r2SCAN run on an interstitial N2 molecule in amorphous In-Ga-Zn oxide (In:Ga:Zn = 2:1:1), at a site beside a void where it rests at charge 0 as an N2 molecule, with N bonded to no metal, and N bonded to Zn at 2.43 Å, Fermi level at the conduction band minimum, against N2 gas (remark: a learned potential made the glass; not checked against measurements; without dispersion; one site in one model) finished: formation energy at charge 0 = 0.23 eV
rev-vdW-DF2 run on Ni(CH3CH(CH3)NCHCNCH(CH3)CH3)(iPr-dad) adsorbed on Si-terminated NiSi2(111), iPr-dad: 1,4-diisopropyl-1,4-diazabutadiene (remark: this method missed its lab check) finished: formation energy referenced to solid Ni and gas-phase CH4, NH3 and H2 = 12.63 eV